[PBEsol on HSE06 geometries] alpha-alumina, interstitial O, charge -1, spin 1/2, about C2 symmetry, nucleus: Al with 6 O at 1.86 to 2.03 Å, 2.48 Å from the atom with the most spin, mean of 2 alike (remark: this charge is never the stable one; the isotropic part lacks core polarization): isotropic hyperfine parameter a for ²⁷Al = -4.16 MHz, ²⁷Al anisotropic hyperfine constant b (A∥ = a + 2b) = 0.87 MHz
[DD-PBE0 on HSE06 geometries] wurtzite aluminum nitride, vacancy on the N sublattice complexed with O replacing N, charge +1, spin 1/2, about Cs symmetry, nucleus: Al with 3 N at 1.88 to 1.92 Å, 2.92 Å from the atom with the most spin (remark: the isotropic part lacks core polarization): isotropic hyperfine parameter a for ²⁷Al = 32.7 MHz, ²⁷Al anisotropic hyperfine constant b (A∥ = a + 2b) = 8.39 MHz